| Crystal | Space group | Case | Method | Remark | ²⁷Al isotropic hyperfine coupling constant [MHz] | Axial part b of the aluminum-27 hyperfine interaction (A∥ = A$_{iso}$ + 2b) [MHz] |
|---|---|---|---|---|---|---|
| θ-Al$_2$O$_3$ | C2/m, no. 12 | interstitial H atom, charge 0, spin 1/2, about Cs symmetry, nucleus: Al with 4 O at 1.76 to 1.82 Å and 1 H at 1.98 Å, 1.98 Å from the atom with the most spin, mean of 2 alike | DD-PBE0 on HSE06 geometries | this charge is never the stable one; the isotropic part lacks core polarization | -0.37 | 6.78 |
| wurtzite AlN | P63mc | interstitial Al, charge 0, spin 1/2, about Cs symmetry, nucleus: Al with 3 N at 1.85 to 2.00 Å and 6 Al at 2.30 to 2.57 Å, part of the defect, 2.3 Å from the atom with the most spin | r2SCAN on HSE06 geometries | the isotropic part lacks core polarization | -49.4 | 22.4 |